Computed values

CaPtGe2 [Cmcm] | r2SCAN meta-GGA | Ca 3d projected DOS at the Fermi level (states/eV per Ca atom): 0.28 | Pt 5d projected DOS at the Fermi level (states/eV per Pt atom): 0.30 | Ge 4s projected DOS at the Fermi level (states/eV per Ge atom): 0.064 | Ge 4p projected DOS at the Fermi level (states/eV per Ge atom): 0.34
RbCrP2Se5S2 [C2] | r²SCAN+rVV10 | calculated E_gap: 1.80 eV
MoPd2Cu [P4/mmm] | r2SCAN meta-GGA | average QTAIM atomic volume of Mo: 13.8 Å³ | average QTAIM atomic volume of Pd: 15.6 Å³ | average QTAIM atomic volume of Cu: 11.4 Å³
La2YAu2Zn2Si4 [Immm] | r2SCAN meta-GGA | electric field gradient Vzz at Zn: 1.51 ×10²¹ V/m² | EFG asymmetry parameter η at the Zn site: 0.55 | magnitude of the Zn quadrupole coupling constant: 4.45 MHz | highest zero-field quadrupole resonance frequency of the Zn nuclei: 1.27 MHz